Calculated properties

| Formula | Case | Theory | Remark | Largest Mo-O bond length change upon adsorption [Å] |
|---|---|---|---|---|
| MoOCl<sub>4</sub> on clean RuAl(110) | adsorbed without dissociation, 1.00/nm² | r²SCAN+rVV10 | at best metastable, as a reacted form is lower in r2SCAN+rVV10 | 0.245 |